1T-Gd2CCl2 [P-3m1] by rVV10 => effective mass of electrons 0.29 mₑ
CBr2Se4 [Pna21], +0.75% uniaxial strain along [010] by r2SCAN+D3(BJ) (remark: doubtful: it relaxed to a cell whose proportions differ from the given one's by over 8%) => effective mass of electrons 0.52 mₑ
Cu2TeI6 [R-3] by TASK => effective mass of electrons 2.05 mₑ
YTaN2O [Ima2] by HLE17 => effective mass of electrons 0.48 mₑ
Ag2CO3 [P21/m], +1.5% uniaxial strain along [100], other dimensions held by DFT-r2SCAN => effective mass of electrons 0.72 mₑ
LiCdPS4 [I-4] by DFT-r2SCAN => effective mass of electrons 1.42 mₑ
Be2Zn2STe3 [R3m] by DFT (LDA) => effective mass of electrons 0.16 mₑ
C4H6N4O3Se2 [P-1], at 3 GPa by rVV10 => effective mass of electrons 2.00 mₑ